DFT results

Calculations on AlCuS4Zn2 (space group I-4, no. 82) with r2SCAN yield a density of 3.83 g/cm³ and a cohesive energy of 3.75 eV/atom. Calculations on MnFe5Al4 (space group Pmmm) with r2SCAN yield a density of 5.73 g/cm³, an energy above competing phases of 81 meV/atom, a cohesive energy of 4.26 eV/atom and a states at Fermi level of 0.47 per eV per atom. With r2SCAN, we obtain for BiO8P2Y (space group I-4m2, no. 119) a density of 5.39 g/cm³, an energy above competing phases of 22 meV/atom and a cohesive energy of 5.66 eV/atom. Calculations on B2C6Ca (space group Fmm2, no. 42) with r2SCAN yield a density of 2.17 g/cm³, an energy above competing phases of 42 meV/atom and a cohesive energy of 6.89 eV/atom. With r2SCAN, we obtain for ordered Ta0.5Nb0.5C (space group R-3m, no. 166) a density of 11.06 g/cm³, an energy above competing phases of 18 meV/atom, a cohesive energy of 8.07 eV/atom and a states at Fermi level of 0.33 per eV per atom. Calculations on FeMnO6Y2 (space group P2_1/c, no. 14) with r2SCAN yield a density of 5.69 g/cm³ and an energy above competing phases of 6 meV/atom. With r2SCAN, we obtain for anti-Ruddlesden-Popper Ba4OSb2 (space group I4/mmm, no. 139) a density of 5.26 g/cm³, an energy above competing phases of -56 meV/atom and a cohesive energy of 4.08 eV/atom. With r2SCAN, we obtain for NaLiB2N2H10 (space group P-1) a density of 1.07 g/cm³, an energy above competing phases of 34 meV/atom and a cohesive energy of 3.43 eV/atom. With r2SCAN+rVV10, we obtain for Cl3RbSr (space group Pm-3m, no. 221) a density of 2.63 g/cm³, an energy above competing phases of 96 meV/atom and a cohesive energy of 3.94 eV/atom. Calculations on OTa (space group Pm-3m, no. 221) with r2SCAN yield a density of 13.17 g/cm³, an energy above competing phases of 23 meV/atom, a cohesive energy of 7.56 eV/atom and a states at Fermi level of 0.27 per eV per atom. With r2SCAN, we obtain for Ag6F12Mg (space group R-3, no. 148) a density of 5.58 g/cm³, an energy above competing phases of 25 meV/atom, a cohesive energy of 3.21 eV/atom and a states at Fermi level of 0.33 per eV per atom. Calculations on GaGd3O6 (space group Cmc2_1, no. 36) with r2SCAN yield a density of 7.64 g/cm³, an energy above competing phases of -9 meV/atom and a cohesive energy of 6.54 eV/atom.